DFT results

diamond cubic Si [Fd-3m], Pt on Si's site next to interstitial F, net spin 1 μB at charge 0 and 0 μB at charge -1, in a metastable form at charge -1 by DFT-HSE06 -> mass-weighted displacement ΔQ between charge states 0 and -1 2.12 amu^½ Å, maximum atomic displacement between charge states 0 and -1 0.11 Å
cubic BN, B<sub>N</sub> center, total spin moment of 1 μB in the -1 charge state and 0 μB in the -2 charge state by DFT-r2SCAN -> mass-weighted displacement ΔQ between charge states -1 and -2 0.60 amu^½ Å, maximum atomic displacement between charge states -1 and -2 0.09 Å
2H-AlN, Ca<sub>Al</sub>–Va<sub>Al</sub>, total spin moment of 2 μB in the +2 charge state and 1 μB in the +1 charge state by HISS (remark: the same atoms are lower as another defect) -> mass-weighted displacement ΔQ between charge states +2 and +1 1.37 amu^½ Å, maximum atomic displacement between charge states +2 and +1 0.13 Å
cubic Y<sub>2</sub>O<sub>3</sub>, Si<sub>Y</sub> center, Y site in a shell of 6 O, mean radius 2.28 Å, charge states -1 and -2 with net moments of 0 μB and 1 μB respectively, the -2 state being metastable by DFT-HSE06 (remark: it has rearranged away from the named sites) -> mass-weighted displacement ΔQ between charge states -1 and -2 2.82 amu^½ Å, maximum atomic displacement between charge states -1 and -2 0.14 Å
tetragonal SrTiO3 [I4/mcm], Cr on Ti's site, net spin 0 μB at charge +2 and 1 μB at charge +1 by DD-r2SCAN (remark: the same atoms are lower as another defect; depends on the cell's size; may include a distortion of the host itself) -> mass-weighted displacement ΔQ between charge states +2 and +1 2.02 amu^½ Å, maximum atomic displacement between charge states +2 and +1 0.09 Å
quartz (SiO<sub>2</sub>) [P3<sub>2</sub>21], N<sub>O</sub>–Li<sub>i</sub>, total spin moment of 1 μB in the -1 charge state and 0 μB in the -2 charge state, with a metastable structure in the -1 charge state by DFT-r2SCAN (remark: one charge is never the lowest (negative U); the pair isn't bound at some charges) -> mass-weighted displacement ΔQ between charge states -1 and -2 10.52 amu^½ Å, maximum atomic displacement between charge states -1 and -2 1.27 Å
wurtzite GaN [P63mc], Mn on Ga's site next to a vacancy of N, net spin 4 μB at charge +1 and 5 μB at charge 0, in a metastable form at charge +1 by HISS -> mass-weighted displacement ΔQ between charge states +1 and 0 2.16 amu^½ Å, maximum atomic displacement between charge states +1 and 0 0.21 Å
HfSiO4 [I41/amd], Sb on Hf's site, net spin 1 μB at charge -2 and 0 μB at charge -3 by DFT-r2SCAN (remark: one charge is never the lowest (negative U)) -> mass-weighted displacement ΔQ between charge states -2 and -3 10.25 amu^½ Å, maximum atomic displacement between charge states -2 and -3 1.39 Å
α-Al<sub>2</sub>O<sub>3</sub>, C<sub>O</sub>–Va<sub>O</sub>, total spin moment of 1 μB in the +3 charge state and 0 μB in the +2 charge state by DD-r2SCAN (remark: it has rearranged away from the named sites; one charge is never the lowest (negative U)) -> mass-weighted displacement ΔQ between charge states +3 and +2 1.73 amu^½ Å, maximum atomic displacement between charge states +3 and +2 0.22 Å
3C-GaP, P<sub>i</sub> center, total spin moment of 0 μB in the +1 charge state and 1 μB in the 0 charge state, with a metastable structure in the 0 charge state by HISS -> mass-weighted displacement ΔQ between charge states +1 and 0 4.76 amu^½ Å, maximum atomic displacement between charge states +1 and 0 0.53 Å
monoclinic HfO<sub>2</sub> [P2<sub>1</sub>/c], S<sub>O</sub>–H<sub>i</sub>, O site with Hf coordination number 3 and average bond distance 2.08 Å, supercell moment 1 μB for charge 0, 0 μB for charge -1 by DFT-HSE06 (remark: one charge is never the lowest (negative U)) -> mass-weighted displacement ΔQ between charge states 0 and -1 4.18 amu^½ Å, maximum atomic displacement between charge states 0 and -1 0.58 Å
HfZrO<sub>4</sub> [Pc], Sr<sub>Hf</sub> center, total spin moment of 1 μB in the -1 charge state and 0 μB in the -2 charge state by DFT-r2SCAN (remark: one charge is never the lowest (negative U)) -> mass-weighted displacement ΔQ between charge states -1 and -2 2.98 amu^½ Å, maximum atomic displacement between charge states -1 and -2 0.26 Å
β-SiC, Fe<sub>Si</sub> center, total spin moment of 4 μB in the 0 charge state and 5 μB in the -1 charge state by DD-r2SCAN -> mass-weighted displacement ΔQ between charge states 0 and -1 0.62 amu^½ Å, maximum atomic displacement between charge states 0 and -1 0.05 Å
interstitially incorporated C close to where the SiO<sub>2</sub> film meets the 4H-SiC(11-20) substrate, 1.3 Å into the amorphous SiO2 from interface 2, bonded to 1 C + 1 H + 1 O + 1 Si at charge +2, bonded to 1 O + 2 Si at charge -2 by DFT-HSE06 (remark: one site in one model; one charge is only metastable; includes a wider rearrangement of the stack; the defect moves or rebonds away from this site; this method missed its lab check; includes rebonding) -> mass-weighted displacement ΔQ between charge states 0 and -2 13.9 amu^½ Å
missing O atom near the interface of amorphous La<sub>2</sub>O<sub>3</sub> with amorphous SiO<sub>2</sub>, 2-coordinated site (all Si) in amorphous SiO<sub>2</sub>, 4.6 Å away from interface 2 by DFT-HSE06 (remark: one site in one model; this method missed its lab check; includes rebonding) -> mass-weighted displacement ΔQ between charge states 0 and -2 13.5 amu^½ Å
bixbyite In2O3 [Ia-3], As on O's site, net spin 0 μB at charge +5 and 1 μB at charge +4, in a metastable form at charge +5 by DFT-HSE06 (remark: it has rearranged away from the named sites; one charge is never the lowest (negative U); an unsure charge correction) -> mass-weighted displacement ΔQ between charge states +5 and +4 8.35 amu^½ Å, maximum atomic displacement between charge states +5 and +4 1.16 Å
near-interface H interstitial in GeO<sub>2</sub>/Ge(001), d = 7.7 Å into Ge from interface 2, 2-fold Ge coordination for q = +1, 1-fold for q = -1 by DFT-HSE06 (remark: one site in one model; its depth differs with its charge; this method missed its lab check; includes rebonding) -> mass-weighted displacement ΔQ between charge states +1 and -1 8.4 amu^½ Å
interstitial O near the a-HfO<sub>2</sub>/a-In<sub>2</sub>O<sub>3</sub> interface, in amorphous In<sub>2</sub>O<sub>3</sub>, 2.3 Å away from interface 2, relaxed coordination 1 × In + 1 × O in charge state +2 and 3 × In in charge state -2 by DFT-HSE06 (remark: one site in one model; the glass itself may hold the carrier; the defect moves or rebonds away from this site; not converged with the cell's size; its depth differs with its charge; this method missed its lab check; includes rebonding) -> mass-weighted displacement ΔQ between charge states 0 and -2 21.6 amu^½ Å
monoclinic ZrO<sub>2</sub>, Pt<sub>Zr</sub> center, total spin moment of 0 μB in the 0 charge state and 1 μB in the -1 charge state by DFT-r2SCAN (remark: one charge is never the lowest (negative U)) -> mass-weighted displacement ΔQ between charge states 0 and -1 2.12 amu^½ Å, maximum atomic displacement between charge states 0 and -1 0.27 Å
zinc-blende ZnSe [F-43m], Ag on Zn's site, net spin 1 μB at charge 0 and 0 μB at charge -1 by HISS -> mass-weighted displacement ΔQ between charge states 0 and -1 2.31 amu^½ Å, maximum atomic displacement between charge states 0 and -1 0.09 Å
α-quartz GeO<sub>2</sub>, Va<sub>Ge</sub> center, total spin moment of 0 μB in the -2 charge state and 1 μB in the -3 charge state, with a metastable structure in the -2 charge state by DFT-r2SCAN (remark: one charge is never the lowest (negative U); an unsure charge correction) -> mass-weighted displacement ΔQ between charge states -2 and -3 19.51 amu^½ Å, maximum atomic displacement between charge states -2 and -3 1.62 Å
C [Fd-3m], Mn on C's site, net spin 2 μB at charge +1 and 1 μB at charge 0 by DFT-HSE06 -> mass-weighted displacement ΔQ between charge states +1 and 0 0.19 amu^½ Å, maximum atomic displacement between charge states +1 and 0 0.02 Å
zinc-blende GaAs, Be<sub>Ga</sub>–Va<sub>As</sub>, net moment 1 μB in the +1 state and 0 μB in the 0 state, metastable atomic configuration in the +1 and 0 states by DD-r2SCAN (remark: one charge is never the lowest (negative U)) -> mass-weighted displacement ΔQ between charge states +1 and 0 9.39 amu^½ Å, maximum atomic displacement between charge states +1 and 0 0.85 Å
beta-Ga<sub>2</sub>O<sub>3</sub> [C2/m], N<sub>O</sub>–Va<sub>Ga</sub>, 4 O around the Ga site (mean 1.84 Å) and 3 Ga around the O site (mean 1.87 Å), M = 1 μ_B for charge -1, 0 μ_B for charge -2, charge -1 in its metastable form by DFT-r2SCAN (remark: one charge is never the lowest (negative U)) -> mass-weighted displacement ΔQ between charge states -1 and -2 3.39 amu^½ Å, maximum atomic displacement between charge states -1 and -2 0.26 Å